Computed values

## Si$_3$Ge (space group P-4m2) with 12.5% of the Ge atoms replaced by Al (1.5×10²¹ cm⁻³), neutral dopants arranged periodically in an ordered alloy, fixed undoped r2SCAN cell, without spin-orbit interaction
TASK on r2SCAN geometries results
remark: not checked against measurements
energy of the conduction valley at 0.33 of the way from Γ to Z relative to the band edge (undoped host): 0.254 eV
change on doping in the energy of the conduction valley at 0.33 of the way from Γ to Z relative to the band edge: -0.051 eV

## Si$_3$Ge in the P-4m2 structure with 2.08% substitution of Si by B (7.5×10²⁰ cm⁻³), ordered alloy, periodic array of neutral dopants, site beside 4 Si, at the undoped r2SCAN lattice, site symmetry -42m, no spin-orbit coupling
HSE06 on r2SCAN geometries results
remark: not checked against measurements; another form is close in energy, and other methods may prefer it
energy of the conduction valley at 0.33 of the way from Γ to Z relative to the band edge (undoped host): 0.179 eV
change on doping in the energy of the conduction valley at 0.33 of the way from Γ to Z relative to the band edge: 0.035 eV